amorphous SiO₂ surface with 4.1 OH groups per nm², band of the O-H stretch of hydrogen-bonded OH bonded to Si (the 3rd highest in wavenumber of 3 such; one mode per cell) at the reacting site after the step O-H* + SiMe3(NMe2) → O-SiMe2(NMe2)* + CH4, lateral cell size 1.5 nm² / rev-vdW-DF2 (remark: one small patch, and a learned potential made the glass; the product may have lower forms) / mean length of the stretching bonds 1.057 Å
otherwise hydrogen-covered silicon (110) face, band of the Ge-H stretch of GeH bonded to two Ge (one mode per cell) at the reacting site after the step GeH3* → GeH* + H2(g) (at two bonded surface atoms (Ge-GeH3 and Ge-H)), lateral cell size 1.3 nm² / DFT (PBEsol) (remark: the product may have lower forms) / mean length of the stretching bonds 1.598 Å